With DFT-r2SCAN, we obtain for the InSb3Se6(010) surface (space group P21/m, #11) (6.1 Å film) a calculated minimum vertical band gap of 0.366 eV.
With r²SCAN+SOC, we obtain for GaInTe3 (space group Cc, #9) a calculated minimum vertical band gap of 0.925 eV.
With HISS, we obtain for the (001) surface of InP (space group P42/mnm) (10.4 Å film) a calculated minimum vertical band gap of 1.724 eV. Measurements on bulk InP (F-43m) find a band gap of 1.35 eV (300 K).
With HISS+SOC, we obtain for the Pb2S3SeSn2(110) surface (space group P4mm, #99) (5.9 Å film) a calculated minimum vertical band gap of 2.019 eV.
Calculations on the AlAsGaSb(110) surface (space group Pmc21, #26) (14.4 Å film) with DFT-HSE06 yield a calculated minimum vertical band gap of 1.506 eV.
With HSEsol, we obtain for the (100) surface of HgS (space group Pmn21) (9.6 Å film) a calculated minimum vertical band gap of 1.056 eV. Measurements on bulk HgS (α (cinnabar, hexagonal), P3121) find a band gap of 2.0 eV.
Calculations on the AlAsIn4P4(100) surface (space group I-4m2, #119) (6.2 Å film) with DFT-HSE06 yield a calculated minimum vertical band gap of 1.482 eV.
Calculations on a nanosheet of PtS8Se2Sn4 (space group Cm, #8) (1 layer) with r²SCAN+D3(BJ) yield a calculated minimum vertical band gap of 1.556 eV.
Calculations on the BeF3Rb(001) surface (space group P212121, #19) (12.5 Å film) with HSEsol yield a calculated minimum vertical band gap of 8.399 eV.
With DFT-PBEsol, we obtain for LaZnPO (space group P4/nmm) a calculated minimum vertical band gap of 0.490 eV. As measured, LaZnPO (P4/nmm) has a band gap of 1.5 eV (approximate).
Calculations on the (100) surface of MgNb2S4 (space group Pnnm) (5.7 Å film) with DFT-HSE06 yield a calculated minimum vertical band gap of 0.805 eV.
Calculations on the LaO6Sc2Y(010) surface (space group Pmn21, #31) (11.5 Å film) with HISS+SOC yield a calculated minimum vertical band gap of 5.423 eV.
With sX-LDA, we obtain for the BaOSZn(100) surface (space group Pca21, #29) (12.5 Å film) a calculated minimum vertical band gap of 2.724 eV.
Calculations on CaHgO2 (space group P63/mmc, #194) with HISS yield a calculated minimum vertical band gap of 4.730 eV and a harmonic mean of the directional hole effective masses of 1.177 m_0.
Calculations on La2MgO4 (space group Cmce, #64) with WC yield a calculated minimum vertical band gap of 3.344 eV.
Calculations on ReS4W (space group P-1, #2) with HSE06+D3(BJ) yield a calculated minimum vertical band gap of 0.748 eV.
Calculations on the AsCdSbSn(11-20) surface (space group R3m, #160) (4.4 Å film) with DFT-HSE06 yield a calculated minimum vertical band gap of 1.562 eV.
With HSE03, we obtain for I3K2Rb (space group P-3m1, #164) a calculated minimum vertical band gap of 4.627 eV and a harmonic mean of the directional hole effective masses of 1.155 m_0.
Calculations on Al3AsBP3 (space group Pmm2, #25) with MS2 yield a calculated minimum vertical band gap of 1.004 eV.
With HSEsol+SOC, we obtain for Mg2Se4TeZn3 (space group R3m, #160) a calculated minimum vertical band gap of 1.119 eV and a harmonic mean of the directional hole effective masses of 0.400 m_0.
Calculations on the AgAlMg2S4(100) surface (space group I-42m, #121) (11.3 Å film) with DFT-HSE06 yield a calculated minimum vertical band gap of 2.658 eV.
With HSE12s, we obtain for the Al5P2Sb3(100) surface (space group I-4m2, #119) (8.3 Å film) a calculated minimum vertical band gap of 1.422 eV.
With optPBE-vdW, we obtain for the O8Pb2Ti3(110) surface (space group C2/m, #12) (16.0 Å film) a calculated minimum vertical band gap of 2.377 eV.
Calculations on a nanosheet of I2La2Pb (space group P-3m1, #164) (2 layers) with HISS+SOC yield a calculated minimum vertical band gap of 0.713 eV.
With DFT-HSE06, we obtain for the Cu2GeSe2Te(100) surface (space group Imm2, #44) (4.0 Å film) a calculated minimum vertical band gap of 1.337 eV.
With DFT-HSE06, we obtain for O4SeSr (space group Cmcm, #63) a calculated minimum vertical band gap of 6.417 eV.
With HISS, we obtain for the (001) surface of Bi2O2S (space group Pnnm) (9.5 Å film) a calculated minimum vertical band gap of 1.701 eV.
Calculations on a nanosheet of F2O6P2Ti (space group P-3, #147) (1 layer) with rVV10 yield a calculated minimum vertical band gap of 3.175 eV.
Calculations on O6Pb3Sn (space group R-3, #148) with DFT-r2SCAN yield a calculated minimum vertical band gap of 1.772 eV.
With HISS, we obtain for the Ba2CaF6(010) surface (space group Immm, #71) (5.9 Å film) a calculated minimum vertical band gap of 8.357 eV.
Calculations on the (100) surface of AgInS2 (space group Pna21) (14.0 Å film) with HSEsol yield a calculated minimum vertical band gap of 1.697 eV. Experimentally, bulk AgInS2 (orthorhombic, Pna21) has a band gap of 1.96 eV (single crystal).
Calculations on the Mg2SSe4Zn3(100) surface (space group Imm2, #44) (8.0 Å film) with HISS yield a calculated minimum vertical band gap of 3.641 eV.